According to HSE06, tetragonal CaPdGa$_2$Sn (space group I4mm) (on the lattice of CaPdGa2Ge) (remark: without LO-TO splitting) has a highest phonon wavenumber at q = 0 (without LO–TO splitting) of 228 cm⁻¹.

According to PET-OMat-S (machine-learned potential), tetragonal MoRh$_3$Zn$_2$ (space group P4/mmm) (remark: without LO-TO splitting) has a highest phonon wavenumber at q = 0 (without LO–TO splitting) of 234 cm⁻¹.

According to HSE06, tetragonal Nb$_2$Co (space group I4/mmm) (remark: without LO-TO splitting) has a highest phonon wavenumber at q = 0 (without LO–TO splitting) of 224 cm⁻¹.

According to rVV10, monoclinic AuI (space group C2/m) (remark: without LO-TO splitting) has a highest phonon wavenumber at q = 0 (without LO–TO splitting) of 163 cm⁻¹.

At the r²SCAN level, Sc2RhAu (space group P4/mmm) (remark: without LO-TO splitting) shows a highest phonon wavenumber at q = 0 (without LO–TO splitting) of 280 cm⁻¹.

According to HSE06, orthorhombic TaIr (space group Cmcm) (remark: without LO-TO splitting) has a highest phonon wavenumber at q = 0 (without LO–TO splitting) of 184 cm⁻¹.

According to r²SCAN, tetragonal BeHg$_3$S$_4$ (space group I$\bar{4}$2m) (+1% biaxial strain in the (001) plane) (remark: without LO-TO splitting) has a highest phonon wavenumber at q = 0 (without LO–TO splitting) of 481 cm⁻¹.

At the r²SCAN+rVV10 level, trigonal Pb$_2$In$_2$STe$_4$ (space group P$\bar{3}$m1) (remark: without LO-TO splitting) shows a highest phonon wavenumber at q = 0 (without LO–TO splitting) of 203 cm⁻¹.

At the MACE-MPA-0 (machine-learned potential) level, hexagonal GdCuO$_2$ (space group P6$_3$/mmc) (-3% biaxial strain in the (0001) plane) (remark: without LO-TO splitting) shows a highest phonon wavenumber at q = 0 (without LO–TO splitting) of 701 cm⁻¹.

At the rVV10 level, MgTiAuLi (space group F-43m) (remark: without LO-TO splitting) shows a highest phonon wavenumber at q = 0 (without LO–TO splitting) of 369 cm⁻¹.

According to PBEsol, orthorhombic Ru$_3$CN$_2$ (space group Amm2) (remark: without LO-TO splitting) has a highest phonon wavenumber at q = 0 (without LO–TO splitting) of 672 cm⁻¹.

According to r²SCAN, CsCl-type CsH (space group Pm-3m) (remark: without LO-TO splitting) has a highest phonon wavenumber at q = 0 (without LO–TO splitting) of 351 cm⁻¹.

According to MACE-MPA-0 (machine-learned potential), rhombohedral ordered Hg$_{0.5}$Zn$_{0.5}$O (space group R3m) (remark: without LO-TO splitting) has a highest phonon wavenumber at q = 0 (without LO–TO splitting) of 537 cm⁻¹.

At the GFN1-xTB (tight binding) level, cubic TiS2 (space group Fd-3m) (-2.25% biaxial strain in the (110) plane) (remark: without LO-TO splitting) shows a highest phonon wavenumber at q = 0 (without LO–TO splitting) of 346 cm⁻¹.

According to PET-OMAD-S (machine-learned potential), rhombohedral ordered Ge$_{0.6}$Si$_{0.4}$ (space group R$\bar{3}$m) (+1.5% biaxial strain in the (0001) plane) (remark: without LO-TO splitting) has a highest phonon wavenumber at q = 0 (without LO–TO splitting) of 455 cm⁻¹.

At the HSE06 level, monoclinic Rb$_2$ZrCl$_2$I$_4$ (space group C2/m) (+1% biaxial strain in the (001) plane) (remark: without LO-TO splitting) shows a highest phonon wavenumber at q = 0 (without LO–TO splitting) of 306 cm⁻¹.